W8Al3C (space group P422) by r2SCAN meta-GGA → lowest optical phonon at the zone centre (negative if imaginary) 78.92 cm⁻¹
In3B2As5 (space group R3m) by DFT (PBEsol) → lowest optical phonon at the zone centre (negative if imaginary) 28.22 cm⁻¹
CsSrH2F (space group P4/mmm), on the lattice of CsCaH2F by SOGGA → lowest optical phonon at the zone centre (negative if imaginary) -78.07 cm⁻¹, mean electronic relative permittivity 3.408, long-wavelength refractive index (mean over directions) 1.846, birefringence (extraordinary less ordinary index) 0.005
wolframite indium orthotantalate (space group P2/c), ε = +1% along [010], all other strain components zero by DFT (PBEsol) → lowest optical phonon at the zone centre (negative if imaginary) 103.5 cm⁻¹, mean electronic relative permittivity 4.964, long-wavelength refractive index (mean over directions) 2.228